Calculated properties

crystal	case	method	shortest Ir-C distance to the leaving ligand in the reactant [angstrom]	longest Ir-C contact to the leaving ligand before dissociation, in the reactant [angstrom]	overall Wiberg-Mayer bond order between the leaving ligand and the rest of the complex	q_Bader(LG), reactant (LG = leaving group) [e]	electronic bond dissociation energy without fragment relaxation [kJ/mol]
gas-phase reaction IrCp(cod) → IrCp + cod	cod: 1,5-cyclooctadiene	PBE0-D3(BJ)	2.091	2.105	2.29	-0.32	712
gas-phase reaction Ir(allyl)(C2H4)2 → Ir(allyl)(C2H4) + C2H4	-	PBE0-D3(BJ)	2.117	2.157	1.12	-0.11	265